With DFT (LDA), we obtain for orthorhombic ordered ScTiSi0.5Ge0.5 [Imma] (remark: doubtful: it includes the strain energy of another functional's geometry) an excess enthalpy over a mechanical mixture of P4/nmm ScTiSi and P4/nmm ScTiGe of 0.051 meV/atom.